Calculated properties

HSE06 gives N_O in BNbO₄ in No. 216 (1-in-16 replacement) (remark: doubtful: it includes the strain energy of another functional's geometry) a substitutional energy of 5.43 eV.

r2SCAN-L gives Cd substituting for Pd in BaCa3Pd in Pm-3m (1 in 8) (remark: doubtful: it includes the strain energy of another functional's geometry) a substitutional energy of 1.22 eV.

r2SCAN-L gives As_Si (10-fold site) in Co₂AuSi₄ in No. 166 (1-in-16 replacement) (remark: doubtful: it includes the strain energy of another functional's geometry) a substitutional energy of 0.73 eV.

PBEsol gives Si_Ga (7-fold site) in Ca₃Ni₃Ga₈ in No. 2 (1-in-16 replacement) a substitutional energy of 0.03 eV.

PBEsol gives Be_In in φ-AgIn₂ (1-in-16 replacement) a substitutional energy of 1.37 eV.

HSE06 predicts that B_N (site 2 of 5) in Zr₃Ti₅N₈ in No. 22 (1-in-16 replacement) has a substitutional energy of 2.21 eV.

SCAN gives W_Pt in Pt₂Al₃ in No. 164 (1-in-18 replacement) (remark: doubtful: it includes the strain energy of another functional's geometry) a substitutional energy of 5.38 eV.

PBEsol gives Zr_Hf in HfRhNiZn in No. 119 (1-in-8 replacement) a substitutional energy of 0.12 eV.

PET-MAD-S 1.6 (machine-learned potential) predicts that Pd substituting for Ag in La4AgZn3 in P4/mmm (1 in 4) has a substitutional energy of -0.92 eV.

LDA predicts that As substituting for Si in Rh4NiSi2 in R-3m (1 in 8) (remark: doubtful: it includes the strain energy of another functional's geometry) has a substitutional energy of 1.14 eV.

optB88-vdW predicts that Ni_Ge in D03 Fe₃Ge (1-in-8 replacement) (remark: doubtful: it includes the strain energy of another functional's geometry) has a substitutional energy of 0.89 eV.

HSE06+D3(BJ) predicts that N_S (site 1 of 2) in 4Hb-tantalum disulfide (1-in-24 replacement) has a substitutional energy of 1.08 eV.